Calculated properties

crystal  symmetry  method  bandwidth of hyperbolic dispersion [eV]  mean imaginary dielectric constant ε₂ due to interband transitions at wavelengths of 800 to 2500 nm
Sr₃Cu₄Sn₄  Immm  r2SCAN meta-GGA  0.00  23
CrB-type ThCo  -  r2SCAN meta-GGA  0.00  41
AuAsTe₄  C2/m  r2SCAN+rVV10  0.00  78
Ca₃Cu₇Ag₂  R3̄m  r2SCAN meta-GGA  0.00  46
BaAg2BiS4  I-42m  r2SCAN+rVV10  0.23  4.1
Co₄Al₅Si  C2/m  r2SCAN meta-GGA  0.00  32
Sc₂HfIr₉  P4/mmm  r2SCAN meta-GGA  0.00  51
Mg₅Pd₄Zn  P4/mmm  r2SCAN meta-GGA  0.00  35
LaPdPt₃B  P6/mmm  r2SCAN meta-GGA  0.00  36
ThCoGa₄  Cmcm  r2SCAN meta-GGA  0.00  43
Sr₂Ni₄GaGe₃  P4̄m2  r2SCAN meta-GGA  0.00  34
Mg₃In₂Al  Cmmm  r2SCAN meta-GGA  0.00  20
Sr₂InGa₃  Fmmm  r2SCAN meta-GGA  0.00  15
La₆Ni₂Al  Immm  r2SCAN meta-GGA  0.00  50
CaMg₃Al₈  P3m1  r2SCAN meta-GGA  0.00  87
ZnInGa₂  P2₁/m  r2SCAN meta-GGA  0.00  84
Sr2NiGa2  C2/m  r2SCAN meta-GGA  0.00  32
Ba₂Pt₄ZnSn₃  P4̄m2  r2SCAN meta-GGA  0.00  33
YbNi₂Ge₂  I4/mmm  r2SCAN meta-GGA  0.00  33
Sc₅Cu₄In  P4/mmm  r2SCAN meta-GGA  0.00  19
Gd₂FeCoSi₂  P4̄m2  r2SCAN meta-GGA  0.00  26
BaIn  Cmmm  r2SCAN meta-GGA  0.00  23
LaMg₂Ga₂  I4/mmm  r2SCAN meta-GGA  0.00  38
CaNi₂RuGa₄  R3̄m  r2SCAN meta-GGA  0.00  24